DFT results

Q: What does r2SCAN give for C3 Cr2 Yb2 in C2/m, No. 12?
A: The elastic constant C11 is 261 GPa, the elastic constant C12 is 81.0 GPa, the elastic constant C13 is 69.4 GPa, the elastic constant C22 is 171 GPa, the elastic constant C23 is 95.5 GPa and the elastic constant C33 is 235 GPa.

Q: What does r2SCAN+rVV10 give for Co1 Pt2 Rb2 S4 in C2/m, No. 12?
A: The Co–S nearest-neighbor distance is 2.23 Å, the Pt–S nearest-neighbor distance is 2.35 Å and the Rb–S nearest-neighbor distance is 3.39 Å.

Q: What does r2SCAN give for SrAg4Sn2 in P42/mnm?
A: The Fermi-level density of states g(EF) in the presence of SOC is 0.49 per eV per atom.

Q: What does r2SCAN give for Rh2 Sb2 V1 Y1 in Pmn21, No. 31?
A: The magnetic moment per atom is 0.00 μB/atom.

Q: What does r2SCAN give for Au1 Pt1 Sb1 in C2/m, No. 12?
A: The D(EF) is 0.31 per eV per atom.

Q: What does r2SCAN give for Ba1 Co4 P4 Y1 in P4/mmm, No. 123?
A: The formation energy from the elements is -0.93 eV atom⁻¹.

Q: What does r2SCAN give for Ir1 La4 Pd1 in C2/c, No. 15?
A: The main component Vzz of the EFG tensor at Pd is 9.91 ×10²¹ V/m², the Pd quadrupolar asymmetry parameter ηQ is 0.82, the abs(CQ) for Pd is 158 MHz and the highest NQR transition frequency for Pd is 43.1 MHz.

Q: What does r2SCAN+U give for Cr1 O6 Sr2 Ti1 in C2/m, No. 12?
A: The bulk modulus B is 188 GPa.

Task: estimate the r2SCAN result for Au2 Pd3 Ti2 in C2/m, No. 12.
Answer: mean imaginary part of the interband dielectric function from 800 to 2500 nm 34

Q: What does r2SCAN give for Ag1 As3 O12 Ti2 in R-3c, No. 167?
A: The n(Ag 4d) per atom summed over filled states is 9.9, the centre of gravity of the occupied Ag 4d states with respect to the top of the valence band is -0.91 eV, the n(Ti 3d) per atom summed over filled states is 1.9, the centre of gravity of the occupied Ti 3d states with respect to the top of the valence band is -4.53 eV, the n(As 4s) per atom summed over filled states is 0.5 and the centre of gravity of the occupied As 4s states with respect to the top of the valence band is -9.58 eV.

Q: What does r2SCAN give for H7 Mg2 Pu1 in P41212, No. 92?
A: The valence-band effective DOS at room temperature is 6.1e+20 cm^-3, the ΔE to next VB (same spin) is 0.00 eV and the energy distance to the opposite-spin VBM is 2.17 eV.

Task: estimate the r2SCAN result for Gd1 La1 S2 in R-3m, No. 166.
Answer: formation energy from the elements -2.35 eV atom⁻¹

Q: What does r2SCAN+rVV10 give for Br1 Ge1 I2 Tl1 in I4cm, No. 108?
A: The n(Tl 6s) per atom summed over filled states is 2.0, the centre of gravity of the occupied Tl 6s states with respect to the top of the valence band is -5.56 eV, the n(Tl 6p) per atom summed over filled states is 0.8, the n(Ge 4s) per atom summed over filled states is 1.9, the centre of gravity of the occupied Ge 4s states with respect to the top of the valence band is -7.42 eV and the n(Ge 4p) per atom summed over filled states is 1.9.

Task: estimate the r2SCAN+rVV10 result for C7H13InO2 in P-1.
Answer: energy separation ΔE to the next valence band 0.15 eV

Task: estimate the r2SCAN result for Au1 Ir2 Sn4 in R-3m, No. 166.
Answer: bulk modulus B 121 GPa

Q: What does r2SCAN+U give for Cu2 Mn1 O5 in P-1, No. 2?
A: The hole eff. mass (20° from a) is 2.8 mₑ, the effective mass of holes in a direction inclined at 13° to [110] is 6.7 mₑ and the valence-band hole effective mass at an angle of 3° to the reciprocal axis c* is 47 mₑ.

Q: What does r2SCAN+rVV10 give for Ba2MgIn2P4 in C2/m?
A: The CBM effective mass is 0.42 mₑ.

Q: What does r2SCAN+rVV10 give for Ac1 Ge1 I1 Zn1 in R-3m, No. 166?
A: The formation energy from the elements is -0.95 eV atom⁻¹.

Task: estimate the HSE06 result for Ce1 Mn1 O6 Pb2 in C2/m, No. 12.
Answer: computed bandgap 2.58 eV

Q: What does r2SCAN give for Hf2 S4 Ti1 in C2/m, No. 12?
A: The magnitude of the Ti spin magnetic moment with spin-orbit coupling is 0.99 Bohr magnetons.

Q: What does r2SCAN give for Au2 Y2 Zn1 in P4/mbm, No. 127?
A: The lightness (L*) is 77, the a* coordinate in CIELAB color space is 7, the color parameter b* is 10 and the C* is 13.

Q: What does r2SCAN+rVV10 give for Cs2 Ge1 Hg1 S4 in C2, No. 5?
A: The energy separation ΔE to the next valence band is 0.02 eV.

Task: estimate the r2SCAN result for SrPtSnSi2 in I4mm.
Answer: interband imaginary permittivity ε″ at 3 eV 17 and interband imaginary permittivity ε″ at 5 eV 7.3

Q: What does r2SCAN give for Co2 Ni4 P6 Sr3 in Immm, No. 71?
A: The abs(CQ) for Ni is 4.54 MHz and the highest NQR transition frequency for Ni is 2.36 MHz.